First-principles data

r2SCAN+rVV10 gives the S_P defect in a sheet of CrPO5 (1 in 4) a net spin moment of the cell of 5 μB and a largest spin moment on one atom of 1.062 μB.
PBEsol+SOC predicts that the Sb_Pb defect in PbBrI [Pnma, orthorhombic] (1 in 8) has a net spin moment of the cell of 0.981 μB, a largest spin moment on one atom of 0.311 μB and a largest orbital moment on one atom, in size of 0.053 μB.
r2SCAN+D3(BJ) predicts that In substituting for Ge in α-cristobalite GeO2 [P41212] (1 in 8) has a net spin moment of the cell of 1 μB and a largest spin moment on one atom of 0.445 μB.
DFT (r2SCAN) predicts that the Li_Ge defect in MgLa2GeO6 [R-3, rhombohedral] (1 in 4) has a net spin moment of the cell of 3 μB and a largest spin moment on one atom of 0.375 μB.
vdW-DF-cx predicts that the Sn_Sb defect in Ca2BiSbO6 [R-3, rhombohedral] (1 in 4) (remark: doubtful) has a net spin moment of the cell of 0.137 μB and a largest spin moment on one atom of 0.009 μB.
DFT-PBEsol gives the Na_Ba defect in Ba2GeO4 (barium orthogermanate) [I4/mmm, tetragonal] (1 in 10) a net spin moment of the cell of 0.980 μB and a largest spin moment on one atom of 0.055 μB.
DFT (LDA) gives Sn substituting for P (site 2 of 5) in Ga5AlP5Sb [Pmm2] (1 in 20) (remark: doubtful) a net spin moment of the cell of 0.000 μB and a largest spin moment on one atom of 0.000 μB.
DFT (LDA) predicts that the Sb_S defect (next to 4 Zn) in ordered Cd0.4Zn0.6S [Cm, monoclinic] (1 in 15) (remark: doubtful) has a net spin moment of the cell of 0.274 μB and a largest spin moment on one atom of 0.108 μB.
DFT (r2SCAN) predicts that the Cr_Co defect in CoOsF6 [R-3, rhombohedral] (1 in 4) (remark: doubtful: two programs disagree under PBEsol) has a net spin moment of the cell of 19 μB and a largest spin moment on one atom of 2.700 μB.
DFT-PBEsol gives the Mn_Al× defect (site 2 of 2) in MnRu5Al4 [P4/mmm, tetragonal] (40-atom cell) (remark: doubtful) a net spin moment of the cell of 11.04 μB.
r2SCAN+rVV10 gives Mg substituting for Si in Ba3SiO5 [I4/mcm] (1 in 4) a net spin moment of the cell of 2 μB and a largest spin moment on one atom of 0.286 μB.
hybrid DFT (HSE06) predicts that the V_Lu× defect (site 2 of 2) in Lu2Te3 (lutetium(III) telluride) [Fddd, orthorhombic] (40-atom cell) (remark: doubtful) has a net spin moment of the cell of 0.250 μB and a largest spin moment on one atom of 0.034 μB.
r2SCAN+D3(BJ) predicts that Nb substituting for V in CaV2O5 [Pmmn] (12.5% Nb) (remark: not the ground state) has a net spin moment of the cell of 8 μB and a largest spin moment on one atom of 0.987 μB.
DFT-PBEsol gives Hf substituting for La (site 2 of 2) in CaLa2ZrO6 [R3] (1 in 6) a net spin moment of the cell of 1 μB and a largest spin moment on one atom of 0.315 μB.
DFT-PBEsol predicts that the Vac_Pt× defect (site 2 of 5) in VPt14Ni [P4/mmm, tetragonal] (32-atom cell) (remark: doubtful) has a net spin moment of the cell of 2.365 μB.
DFT-PBEsol predicts that Ga substituting for Ge in TiMnCoGe [F-43m] (1 in 8) (remark: doubtful: the moment doesn't fit the electron count, so bands are partly filled on this k-mesh) has a net spin moment of the cell of 0.571 μB and a largest spin moment on one atom of 0.060 μB.
MVS gives the Ru_Fe defect in Sr3HfFe2O9 [P-3m1, trigonal] (1 in 6) a net spin moment of the cell of 22 μB.
DFT-PBEsol predicts that the P_Mg defect (site 2 of 2) in beta-magnesium molybdate [C2/m, monoclinic] (1 in 4) has a net spin moment of the cell of 1 μB and a largest spin moment on one atom of 0.194 μB.
r2SCAN+rVV10 predicts that the Sn_Co defect in Mg2CrCo3S8 [R-3m, rhombohedral] (1 in 6) (remark: not the ground state) has a net spin moment of the cell of 7 μB and a largest spin moment on one atom of 2.808 μB.
MS1 gives the I_S defect (site 1 of 6) in Na2In2SiS6 [Cc, monoclinic] (1 in 24) a net spin moment of the cell of 1.002 μB and a largest spin moment on one atom of 0.319 μB.
DFT (LDA) predicts that the Mn_Hg defect in hexagonal mercuric oxide (1 in 12) (remark: doubtful: the moment doesn't fit the electron count, so bands are partly filled on this k-mesh) has a net spin moment of the cell of 4.46 μB and a largest spin moment on one atom of 4.206 μB.
HLE17 predicts that Bi substituting for Zr in ZrGe2O6 [C2/c] (1 in 4) has a net spin moment of the cell of 1.004 μB and a largest spin moment on one atom of 0.199 μB.
DFT (r2SCAN) gives the Ni_La× defect in La2NiTiO6 [R-3, rhombohedral] (30-atom cell) (remark: not the ground state) a net spin moment of the cell of 7 μB and a largest spin moment on one atom of 1.678 μB.
r2SCAN+D3(BJ) predicts that a vanadium-for-Pt substitution in 1T-platinum disulfide (25% V) (remark: doubtful: the moment doesn't fit the electron count, so bands are partly filled on this k-mesh) has a net spin moment of the cell of 1.284 μB and a largest spin moment on one atom of 1.455 μB.
DFT (r2SCAN) predicts that the N_O defect (site 1 of 2) in Ca5VO6 [C2/m, monoclinic] (1 in 24) (remark: not the ground state) has a net spin moment of the cell of 11 μB and a largest spin moment on one atom of 2.401 μB.
MGGAC gives the P_i× defect in B4PAs2Sb [Pmm2, orthorhombic] (64-atom cell) a net spin moment of the cell of 0.978 μB and a largest spin moment on one atom of 0.115 μB.
DFT (r2SCAN) gives the Nb_Se defect in Gd5Se2O10Br3 [C2/m, monoclinic] (1 in 4) a net spin moment of the cell of 71 μB and a largest spin moment on one atom of 6.933 μB.
DFT (r2SCAN) gives the Mn_In defect in InAs (indium arsenide) (25% Mn) a net spin moment of the cell of 4 μB and a largest spin moment on one atom of 4.042 μB.
rVV10 predicts that the Te_Br defect in HPbSeBr [C2/m, monoclinic] (1 in 6) has a net spin moment of the cell of 0.914 μB and a largest spin moment on one atom of 0.312 μB.
DFT-PBEsol gives a neutral F vacancy (site 1 of 2) in LiVF6 [C2/m] (32-atom cell) a net spin moment of the cell of 1 μB and a largest spin moment on one atom of 0.440 μB.
DFT-PBEsol gives the P_O defect in double perovskite Ba2ScSbO6 (1 in 24) a net spin moment of the cell of 1 μB and a largest spin moment on one atom of 0.383 μB.
optB88-vdW+U predicts that a neutral Cl vacancy (next to 5 Li) in Li5CrCl8 [Cmmm] (28-atom cell) has a net spin moment of the cell of 7 μB and a largest spin moment on one atom of 3.511 μB.